| compound | space group | case | method | remark | result | experimental value |
|---|---|---|---|---|---|---|
| HgGe₃C₂ | P3m1, #156 | - | DFT (LDA) | - | theoretical band gap 0.0 eV | - |
| ordered Zr₀.₆Hf₀.₄S₁.₄Se₀.₆ | P3m1, #156 | - | MN15-L | - | theoretical E_g^dir 0.952 eV | - |
| MoReS₄ | - | two-dimensional (2D) nanosheet | WC | - | density of states within about 0.2 eV of the Fermi energy 0.589 states/eV per atom | - |
| LaRu₂Si | Cmcm, #63 | - | DFT (r2SCAN) | - | atomic volume 19 Å3/atom | - |
| W₂MnPtNi₂ | P4mm, #99 | - | DFT (r2SCAN) | not the ground state | compression modulus 239 GPa | - |
| Fe₃Pd | P2/m, #10 | - | LDA (VWN) | - | density of states within about 0.2 eV of the Fermi energy 0.856 states/eV per atom; ⟨v_F⟩ 3.155 10⁵ m/s; spin polarization near the Fermi level -46.62 %; largest on-site spin moment 2.648 μB | - |
| HfNbSe4 | P-3m1 | - | optB88-vdW | - | density of states within about 0.4 eV of the Fermi energy 0.399 states/eV per atom | - |
| Co₈Sn | I4/mmm, #139 | FM spin arrangement | DFT (r2SCAN) | - | ΔE_f 0.1 eV per atom | - |
| BeGeN₂ | I4̄2d, #122 | - | HSE06+BSE | - | real part of the complex refractive index at 589 nm with excitonic effects 2.295 | - |
| Y₃In₄Al₂ | C2/m, #12 | - | DFT (r2SCAN) | - | atomic volume 24 Å3/atom | - |
| TaRhCu4 | F-43m | - | optB86b-vdW | - | density of states within about 0.2 eV of the Fermi energy 0.313 states/eV per atom | - |
| BaMgAu₂Zn | F222, #22 | F222 ordering | BEEF-vdW | doubtful: it includes the strain energy of another functional's geometry | configurational energy (I4̄m2 ordering taken as zero) 3.685 meV/atom | - |
| Ca₂CoBiO₆ | C2/m, #12 | - | DFT-PBEsol | - | atomic volume 12 Å3/atom | - |
| ordered Sc₂In₀.₅Ga₀.₅C | R3̄m, #166 | - | DFT-PBEsol | - | compression modulus 90 GPa | - |
| SnW2S8 | P-3m1 | - | rev-vdW-DF2 | - | atomic volume 26 Å3/atom | - |
| Sn2CdHgS4 | P2/m | - | BLYP | - | density of states within about 0.2 eV of the Fermi energy 0.151 states/eV per atom | - |
| ZnAl₄As₄S | R3m, #160 | - | DFT-PBEsol | - | θ_D from elastic constants 375.0 K | - |
| ordered Ga₀.₂Al₀.₈Sb | I4̄m2, #119 | - | vdW-DF-C09 | - | reciprocal of the direction-averaged inverse hole effective mass 0.150 m0 | - |
| Pt2Si | P63/mmc | - | PET-OMat-S (machine-learned potential) | - | ΔE_f -0.5 eV per atom | Pt2Si (I4/mmm): formation enthalpy = -213 kJ/mol (298 K) |
| AlBNAs | P3m1, #156 | cell parameters taken from AlBNP | hybrid DFT (HSE06) | - | theoretical band gap 0.0 eV | - |
| Sr₂LuInTe₄ | Imma, #74 | C2/m atomic arrangement with 46% mixed pairs | PET-OMat-S (machine-learned potential) | - | ΔE_f -1.3 eV per atom | - |
| TaAg₃Al₂ | P6₃/mmc, #194 | cell parameters taken from TaCu₃Al₂ | DFT (r2SCAN) | - | density of states within about 0.4 eV of the Fermi energy 0.377 states/eV per atom | - |
| Ti2RhNiAg2Al2 | P4mm | - | DFT-PBEsol | - | atomic volume 15 Å3/atom | - |
| UOsGa5 | P4/mmm | - | DFT-PBEsol | - | lattice parameter a 4.325 angstrom; unit-cell parameter c 6.610 angstrom; ρ 10.43 g cm⁻³; mean nearest-neighbour (NN) spacing 2.649 angstrom | a = 4.318, c = 6.813 Å (HoGa5Co type) |